Calculated properties

formula  case  theory  remark  result
Si(001) with an overlayer of Si$_{4}$O$_{5}$N$_{2}$  N atom (bonded to 1 B at 1.51 Å and 2 Si at 1.74 to 1.77 Å; bonded to the added B; 2.8 Å into the amorphous Si4O5N2 from the interface) at a Si dangling bond (backed by two N and one O) with B in place of the Si (charge 0; 4.0 Å into the amorphous Si4O5N2 from the interface) in a stack  HSE06 ΔSCF  atoms' shifts narrowly missed their lab check; one small model of the interface  N 1s CLS vs. mean BE inside defect-free a-Si$_{4}$O$_{5}$N$_{2}$ 0.11 eV
pristine NiSi(010) in the Pnma setting with b as the smallest lattice parameter  N atom (bonded to C and W) of intact adsorbed W(NtBu)2(NMe2)2, adsorbed at an areal density of 0.44/nm²  PBEsol ΔSCF on r2SCAN+rVV10 geometries  not checked against measurements; the thin slab distorts; the surface is metastable, as it has a lower form; partly dissociated, with a bond stretched by over 18%  core-level N 1s binding-energy shift (relative to N bonded to C and W in gaseous W(NtBu)2(NMe2)2, after adding the adsorbate-free surface's work function) 0.03 eV
bare β-Si3N4(0001)  N atom (bonded to 2 C and Ta, and to Si of the surface; one of 2 alike) of intact adsorbed Ta(NtBu)(NEt2)3, coverage 0.67 per nm²  PBEsol ΔSCF on r2SCAN+rVV10 geometries  not checked against measurements; the surface is metastable, as it has a lower form  N 1s CLS vs. N bonded to 2 C and Ta in the free Ta(NtBu)(NEt2)3 molecule 1.97 eV
hydroxylated α-Al2O3(0001), with 15.3 bridging OH per nm²  N atom (in C9H17N2Zr; bonded to 2 C and Zr; one of 2 alike) of the adsorbed product of the step O-H* + ZrCp(NMe2)3 → O-Zr(C5H5)(NMe2)2* + HNMe2, coverage 0.73 per nm²  r2SCAN ΔSCF on r2SCAN+rVV10 geometries  not checked against measurements; the product may have lower forms  N 1s core-level shift (CLS) vs. gas-phase CpZr(NMe2)3 N bonded to 2 C and Zr, mean of 3 alike atoms -1.59 eV; initial-state part of the N 1s shift (relative to N bonded to 2 C and Zr in gaseous ZrCp(NMe2)3, a mean over 3 such atoms) -0.97 eV; final-state (screening) part of the N 1s shift (relative to N bonded to 2 C and Zr in gaseous ZrCp(NMe2)3, a mean over 3 such atoms) -0.62 eV